formula & case & functional & remark & C_Q (e²qQ/h) of ¹⁷O [MHz] & asymmetry parameter of the nuclear quadrupole interaction \\
\hline
amorphous InGaZnO4 of low density (5.24 g/cm³) & O atom (bonded to 3 Zn; 2.99 Å from the defect) at an O vacancy (charge +2; the missing O was bonded to 1 In, 1 Ga and 1 Zn; nearest metals In at 2.2 Å, Zn at 2.7 Å, Ga at 2.8 Å, Zn at 3.0 Å and Zn at 3.2 Å) & r2SCAN & such values missed their lab check; a learned potential made the glass & 4.03 & 0.54 \\